Calculated properties

Crystal	Case	Theory	Remark	Result
attack of H3PO4 on Sn(CH3)(OH)2-OSn(OH)2CH3 (a cluster representing a tin-oxo resist) that breaks the Sn–O bond in water	3 additional explicit H₂O, etchant at 1 mol L⁻¹, path starting with binding of the new group at the metal center	LC-ωPBE-D3(BJ)/SMD//B3LYP-D4	this method missed its lab check; a deeper minimum may come first, from which it would be higher; rough, as its top isn't a saddle; the metal has fewer neighbors than in many solids, so may react far more easily than its film; the metal may hold too few waters; ωB97M-V's barriers on metals are below measured ones; forms with a further bridge, which can be much lower, were left out	Gibbs energy of activation at 25 °C taken as the largest increase from the reactants or any preceding minimum 28.1 kJ/mol
acidic Si–C hydrolysis (cluster: Si(OH)3-CH3, model for: low-k SiCOH, etchant: aq. H3O⁺)	4 extra explicit H2O, [etchant] = 1 M, direct, adduct-free alternative to the lowest pathway found	ωB97M-V/C-PCM//B3LYP-D4	this method missed its lab check; probably too high, as the hydronium must stay beside the bond	Gibbs energy of activation at 25 °C taken as the largest increase from the reactants or any preceding minimum 170.4 kJ/mol
the aqueous cleavage of the Si-Si bond of SiF3-SiH2OH (a cluster model of silicon) by OH⁻	3 further explicit waters, etchant at 1 mol/L, associative path	DLPNO-CCSD(T)/CBS//B3LYP-D4 plus ωB97M-V/SMD solvation	this method missed its lab check	Gibbs energy of activation at 25 °C taken as the largest increase from the reactants or any preceding minimum 108.7 kJ/mol; log10 of the pseudo-first-order Eyring rate constant per bond in s⁻¹ at 25 °C and 1 mol/L etchant -6.2
breaking of the Si-O bond of Si(OH)3-OH by acid hydrolysis with H3O⁺ as the aqueous etchant	without additional explicit water molecules, etchant 1 mol L⁻¹, associative route	PBE0-D3(BJ)/SMD//B3LYP-D4	this method missed its lab check; with so few waters the barrier may be far off	Gibbs energy of activation at 25 °C taken as the largest increase from the reactants or any preceding minimum 52.3 kJ/mol; log10 of the pseudo-first-order Eyring rate constant per bond in s⁻¹ at 25 °C and 1 mol/L etchant 3.6
Si–Si bond rupture in aqueous medium with OH⁻ as the etching species (silicon represented by the cluster Si(SiH3)(OH)2–SiH3)	microsolvated by 4 extra waters, 1 mol/L etchant, associative route	PBE0-D3(BJ)/SMD//B3LYP-D4	this method missed its lab check	Gibbs energy of activation at 25 °C taken as the largest increase from the reactants or any preceding minimum 62.0 kJ/mol; log10 of the pseudo-first-order Eyring rate constant per bond in s⁻¹ at 25 °C and 1 mol/L etchant 1.9
breaking of the Hf-O bond in a cluster model of HfO2, HfF3-OHf(OH)3, by aqueous H2O2 along a pathway that preserves the latter's O-O bond	1 M etchant, 3 extra explicit solvent waters, competing path to the lowest found, bond from metal to incoming group forms first	r2SCAN-D4/SMD//B3LYP-D4	this method missed its lab check; the metal has fewer neighbors than in many solids, so may react far more easily than its film; the metal may hold too few waters; ωB97M-V's barriers on metals are below measured ones; forms with a further bridge, which can be much lower, were left out	Gibbs energy of activation at 25 °C taken as the largest increase from the reactants or any preceding minimum 58.2 kJ/mol
aqueous cleavage of the Sn-O bond of Sn(CH3)(OH)2-OSn(OH)2CH3 (a cluster model of a tin-oxo resist) by water (helped by NH3)	3 extra explicit H2O, [etchant] = 1 M, hydrolysis pathway	r2SCAN-D4/SMD//B3LYP-D4	this method missed its lab check; the metal has fewer neighbors than in many solids, so may react far more easily than its film; the metal may hold too few waters; ωB97M-V's barriers on metals are below measured ones; forms with a further bridge, which can be much lower, were left out	Gibbs energy of activation at 25 °C taken as the largest increase from the reactants or any preceding minimum 31.0 kJ/mol; log10 of the pseudo-first-order Eyring rate constant per bond in s⁻¹ at 25 °C and 1 mol/L etchant 7.4
Si(SiH3)F2-SiH3 + HO2⁻ reaction in water (Si–Si bond oxidation, silicon cluster model)	with 6 extra water molecules treated explicitly, 1 mol L⁻¹ etchant, oxidation via a multistep mechanism	LC-ωPBE-D3(BJ)/SMD//B3LYP-D4	this method missed its lab check; another of the molecules may react from a side branch more easily	Gibbs energy of activation at 25 °C taken as the largest increase from the reactants or any preceding minimum 48.0 kJ/mol; log10 of the pseudo-first-order Eyring rate constant per bond in s⁻¹ at 25 °C and 1 mol/L etchant 4.4
aqueous Ga-N scission with OH⁻ as the etching species (Ga(OH)F(H2O)-NHGa(OH)2(H2O) cluster for GaN)	3 extra explicit H2O, [etchant] = 1 M, hydrolysis pathway	ωB97M-V/SMD//B3LYP-D4	this method missed its lab check; the metal has fewer neighbors than in many solids, so may react far more easily than its film; the metal may hold too few waters; ωB97M-V's barriers on metals are below measured ones; forms with a further bridge, which can be much lower, were left out	Gibbs energy of activation at 25 °C taken as the largest increase from the reactants or any preceding minimum 54.4 kJ/mol; log10 of the pseudo-first-order Eyring rate constant per bond in s⁻¹ at 25 °C and 1 mol/L etchant 3.3
aqueous-phase reaction of HF2⁻ and NH4⁺ with the silicon cluster model SiHF2-SiH3 that breaks the Si–Si bond	3 extra explicit H2O, [preassociated etchant] = 1 M, associative alternative to the lowest-energy path found	r2SCAN-D4/SMD//B3LYP-D4	this method missed its lab check	Gibbs energy of activation at 25 °C taken as the largest increase from the reactants or any preceding minimum 57.3 kJ/mol
the aqueous cleavage of the Si-N bond of Si(NH2)F2-NHSiH3 (a cluster model of silicon nitride) by H2PO4⁻	3 further explicit waters, etchant at 1 mol/L, an alternative to the lowest path found, associative path	PBE0-D3(BJ)/SMD//B3LYP-D4	this method missed its lab check; the vibrations don't confirm a saddle; ωB97M-V's Si-N barriers are far below those from measured etch rates	Gibbs energy of activation at 25 °C taken as the largest increase from the reactants or any preceding minimum 35.1 kJ/mol
Si(OSiH3)(OH)2–OH + H2O (aqueous Si–O cleavage assisted by H3PO4, SiO2 cluster model)	microsolvated by 3 extra waters, 1 mol/L etchant, associative route	r2SCAN-D4/SMD//B3LYP-D4	this method missed its lab check	Gibbs energy of activation at 25 °C taken as the largest increase from the reactants or any preceding minimum 71.5 kJ/mol; log10 of the pseudo-first-order Eyring rate constant per bond in s⁻¹ at 25 °C and 1 mol/L etchant 0.3
wet-etch step in which H3PO4 in water breaks the Si-N bond of the SiCN cluster model SiF3-N(CH3)2	associative alternative to the lowest reaction path identified, at 1 M etchant with 3 more explicit waters	ωB97M-V/SMD//B3LYP-D4	this method missed its lab check; ωB97M-V's Si-N barriers are far below those from measured etch rates	Gibbs energy of activation at 25 °C taken as the largest increase from the reactants or any preceding minimum 78.7 kJ/mol
Si–N bond cleavage by aqueous HF2⁻ in the silicon nitride cluster model SiF3-NHSiF3	microsolvated by 3 extra waters, 1 mol/L etchant, associative route	r2SCAN-D4/SMD//B3LYP-D4	this method missed its lab check; ωB97M-V's Si-N barriers are far below those from measured etch rates	Gibbs energy of activation at 25 °C taken as the largest increase from the reactants or any preceding minimum 36.0 kJ/mol; log10 of the pseudo-first-order Eyring rate constant per bond in s⁻¹ at 25 °C and 1 mol/L etchant 6.5
Si(NH2)3–NHBH2 + H2O (aqueous Si–N cleavage assisted by H3PO4, SiBN cluster model)	microsolvated by 3 extra waters, 1 mol/L etchant, associative route	LC-ωPBE-D3(BJ)/SMD//B3LYP-D4	this method missed its lab check; probably overstates the barrier, as another protonated group would leave first; ωB97M-V's Si-N barriers are far below those from measured etch rates	activation free energy at 25 °C (largest rise from the reactants or any earlier minimum, on or off the pathway) 98.3 kJ/mol; log10 of the pseudo-first-order Eyring rate constant per bond in s⁻¹ at 25 °C and 1 mol/L etchant -4.4
the aqueous cleavage of the Si-N bond of Si(CH3)(NH2)2-NHSiH3 (a cluster model of SiCN) by H2F3⁻	3 further explicit waters, etchant at 1 mol/L, associative path	ωB97M-V/SMD//B3LYP-D4	this method missed its lab check; probably overstates the barrier, as another protonated group would leave first; ωB97M-V's Si-N barriers are far below those from measured etch rates	Gibbs energy of activation at 25 °C taken as the largest increase from the reactants or any preceding minimum 35.5 kJ/mol; log10 of the pseudo-first-order Eyring rate constant per bond in s⁻¹ at 25 °C and 1 mol/L etchant 6.6